Computed values

r2SCAN run on Hf8C3N3 [C2/m], C2/m configuration, 33% heteroatomic pairs finished: DOS within ~0.4 eV of EF = 0.424 states/eV per atom
PET-OMat-S (machine-learned potential) run on ordered Sn0.75Ge0.25O2 [Pmmm], -0.5% (001) biaxial strain finished: strain-induced change in total energy = 0.982 meV/atom, half-trace of the in-plane stress tensor (compression negative) = -2.617 GPa